Simulation summary

We ran RPBE//rev-vdW-DF2 on the surface reaction SiH3CH2CHCH2_ads → SiH2CH2CHCH2_ads + H_ads on CoSi2(110), Co/Si termination (remark: it probably has a faster way to split; the saddle is mainly another motion than the bond's breaking) and found that its reaction barrier measured from the adsorbed reactant is 0.71 eV and its transition-state level on the energy profile, with the gas-phase reactant as zero is 0.18 eV.